[GGA-PBEsol] strontium-doped Hf₀.₅Zr₀.₅O₂ in the polar Pca2_1 phase, Sr on 3.12% of cation sites with compensating V_O on 1.56% of O sites, film orientation (001), 0% biaxial strain, single quasi-random Zr₁₆Hf₁₅SrO₆₃ supercell, lowest unconstrained path located for switching 32 formula units (remark: not checked against measurements): switching barrier = 32.0 meV per formula unit
[optB88-vdW//rev-vdW-DF2] HCOOH(ads) → CHOH(ads) + O(ads) on Me-amd-precovered (3.1 nm⁻²) Ru(0001), 1.59 nm² cell, Me-amd: N,N'-dimethylacetamidinate (remark: the same calculation in rev-vdW-DF2 missed its lab check on clean surfaces' barriers): activation barrier from the adsorbed reactant = 0.85 eV, energy of the transition state relative to the gas-phase reactant = 0.28 eV
[r²SCAN] CoAl (Pm-3m), in tension along [100], other stresses relaxed (remark: run without spin, though a magnetic state lies lower at the highest stress): transverse strain (perpendicular to the load and to [010], at 15% tensile strain) = -4.2 %, transverse strain (perpendicular to the load and to [010], at 17.5% tensile strain) = -5.0 %, transverse strain (perpendicular to the load and to [010], at 20% tensile strain) = -5.7 %, transverse strain (perpendicular to the load and to [010], at 22.5% tensile strain) = -6.4 %, transverse strain (perpendicular to the load and to [010], at 25% tensile strain) = -7.0 %
[DD-PBE0 on r²SCAN geometries] an extra Au atom in hydrogenated amorphous silicon nitride (SiN:H) with 20% H, charge +1, mean over cells (remark: not checked against measurements; the glass is a bond-switching model; the guest binds to a flaw of the glass in some cells): barrier to migrate 10 Å from its lowest site = 2.18 eV